DFT results

1. MnRhIr2 [No. 123]: r2SCAN meta-GGA magnetization M 0.00 μB/atom
2. TiRhPdGe [No. 119]: r2SCAN meta-GGA magnetization M 0.00 μB/atom
3. Cs8Ni3O8 [No. 12]: r2SCAN+U+rVV10 magnetization M 0.00 μB/atom
4. Co7B3 [No. 186]: r2SCAN meta-GGA magnetization M 0.96 μB/atom